First-principles data

- NiAs-type RhTe: DFT-r2SCAN bulk elastic modulus 135 GPa
- Tl4HgSeS2 (C2/m, monoclinic): r²SCAN+rVV10 bulk elastic modulus 20 GPa
- hP6-WB2, spin polarisation off: DFT-PBE bulk elastic modulus 311 GPa
- NdThRu3Si3 (P4/nmm, tetragonal): DFT-r2SCAN bulk elastic modulus 122 GPa
- HoTi2B6 (P6/mmm): DFT-PBE bulk elastic modulus 220 GPa
- KLaTe2 (R-3m): r²SCAN+rVV10 bulk elastic modulus 29 GPa
- TlMnCl3 (Pnma, orthorhombic): r²SCAN+U+rVV10 bulk elastic modulus 41 GPa
- HfPd2 (I4/mmm, tetragonal): DFT-r2SCAN bulk elastic modulus 171 GPa
- Pd3Tl (Pm-3m, cubic): DFT-r2SCAN bulk elastic modulus 148 GPa
- Tl4SnTe3 (R-3m, rhombohedral): r²SCAN+rVV10 bulk elastic modulus 27 GPa
- ScReB4 (Cmmm, orthorhombic): DFT-r2SCAN bulk elastic modulus 251 GPa
- Na2SO4 (I-42d, tetragonal): DFT-PBE bulk elastic modulus 35 GPa; vs experiment: Na2SO4 (thenardite, Fddd): bulk modulus = 43.4 GPa (single crystal, 298 K, adiabatic)